DFT results

I3Br2Cl (Cmcm)
functional: r2SCAN+rVV10
magnetic moment: 0.0 μB/atom

Ba2Yb(BO3)2 (C2/m)
functional: r2SCAN meta-GGA
magnetic moment: 0.0 μB/atom

Al3BC3 (P63/mmc)
functional: r2SCAN meta-GGA
magnetic moment: 0.0 μB/atom

NbLu2O5F (P2/c, monoclinic)
functional: HSE06 hybrid DFT
magnetic moment: 0.0 μB/atom

BiBa2F (R-3m, rhombohedral)
functional: r2SCAN meta-GGA
magnetic moment: 0.0 μB/atom

Li2CrO2 (Immm)
functional: r2SCAN meta-GGA
magnetic moment: 0.0 μB/atom

MnTi (Pm-3m, cubic)
functional: DFT (PBE)
magnetic moment: 0.4 μB/atom

Rb2ICl (Fm-3m, cubic)
functional: r2SCAN+rVV10
magnetic moment: 0.0 μB/atom

Co12P7 (P-6, hexagonal)
functional: r2SCAN meta-GGA
magnetic moment: 0.0 μB/atom

GaLiS2 (P-4m2, tetragonal)
functional: vdW-DF3-opt2
magnetic moment: 0.0 μB/atom

BiSb2O4Cl (P4/mmm, tetragonal)
functional: r2SCAN+rVV10
magnetic moment: 0.0 μB/atom

SnPbCu8 (Cmcm, orthorhombic)
functional: r2SCAN meta-GGA
magnetic moment: 0.0 μB/atom